With optB86b-vdW on r2SCAN geometries, we obtain for interstitial rhenium (Re<sub>i</sub>) diffusion in Ti<sub>3</sub>SiC<sub>2</sub> (titanium silicon carbide) in P6<sub>3</sub>/mmc (remark: not checked against measurements) an in-plane migration barrier, (001) plane of 1.29 eV, an E<sub>m</sub> (3D), upper bound of 8.30 eV and a dissolution energy of Re at the rate-limiting saddle point (reference: bulk rhenium) of 3.22 eV. With r2SCAN meta-GGA, we obtain for interstitial zinc (Zn<sub>i</sub>) diffusion in wurtzite beryllium oxide in P6<sub>3</sub>mc (path: the lowest for long-range travel within one plane, charge 0) (remark: not checked against measurements) an E<sub>m</sub> of 1.34 eV. Calculations on vacancy-assisted silver migration in RhSi (rhodium silicide) in Pnma (substitutional on the Si site, paired with a Si vacancy, b < a < c setting) with optB86b-vdW on r2SCAN geometries (remark: not checked against measurements; activation energies built on it missed their lab check) yield a migration energy along [010] of 0.84 eV, an E<sub>m</sub> (3D), upper bound of 1.97 eV and an energy of the highest solute–vacancy exchange transition state above the lowest-energy solute–vacancy pair of 0.25 eV. With DFT (PBEsol), we obtain for diffusion of the interstitial O in bulk RuAl (remark: the same calculation in r2SCAN missed its lab check) a migration energy barrier of 1.38 eV. With r2SCAN meta-GGA, we obtain for interstitial tantalum (Ta<sub>i</sub>) diffusion in V<sub>2</sub>AlC (vanadium aluminum carbide) in P6<sub>3</sub>/mmc (remark: not checked against measurements) an in-plane migration barrier, (001) plane of 1.86 eV, an E<sub>m</sub> (3D), upper bound of 5.53 eV and a dissolution energy of Ta at the rate-limiting saddle point (reference: bulk tantalum) of 6.02 eV. Calculations on diffusion of the pair of substitutional S and a vacancy on Ru sites along the coincidence interface of RuAl(110) with Si-terminated 3C-SiC(111) (domain-matched at 13:20 surface unit cells, 16.1° twist, SiC carrying strains of 0.8% and -1.3%) with RPBE (remark: the same calculation in r2SCAN missed its lab check; an idealized interface) yield a migration barrier along [001] of 3.36 eV and a migration barrier along [1-10] of 3.36 eV. With RPBE on r2SCAN geometries, we obtain for vacancy-assisted nickel migration in niobium nitride Nb<sub>4</sub>N<sub>3</sub> in I4/mmm (on the Nb sublattice, in a pair with one Nb vacancy) (remark: not checked against measurements; a lower path may be missing; activation energies built on it missed their lab check) an in-plane migration barrier, (001) plane of 3.28 eV, an E<sub>m</sub> (3D), upper bound of 3.28 eV and an energy of the highest solute–vacancy exchange transition state above the lowest-energy solute–vacancy pair of 0.68 eV. With PBEsol on r2SCAN geometries, we obtain for vacancy-assisted rhodium migration in ZrSi<sub>2</sub> (zirconium disilicide) in Cmcm (replacing Si, paired with a vacancy on the Si sublattice, axis lengths c < a < b) (remark: not checked against measurements; activation energies built on it missed their lab check) an in-plane migration barrier, (010) plane of 1.47 eV, an E<sub>m</sub> (3D), upper bound of 2.06 eV and an energy of the highest solute–vacancy exchange transition state above the lowest-energy solute–vacancy pair of 1.50 eV. Calculations on interstitial cadmium (Cd<sub>i</sub>) diffusion in tantalum nitride Ta<sub>4</sub>N<sub>3</sub> in I4/mmm (defect rock salt, vacancies ordered) with PBEsol on r2SCAN geometries (remark: not checked against measurements) yield an in-plane migration barrier, (001) plane of 4.13 eV, an E<sub>m</sub> (3D), upper bound of 5.73 eV and a dissolution energy of Cd at the rate-limiting saddle point (reference: bulk cadmium) of 11.96 eV. Calculations on diffusion of the pair of substitutional Mo and a vacancy on Al sites along the (112)[1-10] symmetric tilt grain boundary in θ-CuAl2 with r2SCAN meta-GGA (remark: not checked against measurements; the defect's lowest form includes an antisite, and might come apart; a path might leave an antisite behind; a lower path may exist) yield a migration barrier along [1-10] of 1.99 eV, a migration barrier along [11-1] of 1.99 eV, an excess migration barrier over bulk for the easiest direction of 0.52 eV and a migration barrier in the easiest direction minus the bulk's, plus the segregation energy of -0.51 eV. Calculations on diffusion of the pair of substitutional S and a vacancy on Al sites along the Σ3 (112)[1-10] symmetric tilt grain boundary in CsCl-type NiAl with DFT (PBEsol) (remark: not checked against measurements; may depend on the cell's width; the defect's lowest form includes an antisite, and might come apart; a path might leave an antisite behind; a lower path may exist) yield a migration barrier along [1-10] of 2.06 eV, a migration barrier along [11-1] of 2.19 eV, an excess migration barrier over bulk for the easiest direction of -0.12 eV and a migration barrier in the easiest direction minus the bulk's, plus the segregation energy of -0.81 eV. Calculations on interstitial iron (Fe<sub>i</sub>) diffusion in zircon (ZrSiO<sub>4</sub>) (path: the lowest for long-range travel along one line, charge +3) with r2SCAN meta-GGA (remark: not checked against measurements) yield an E<sub>m</sub> of 0.32 eV and a ΔV<sub>m</sub> (> 0 if the migration barrier rises under compression) of 1.0 Å3.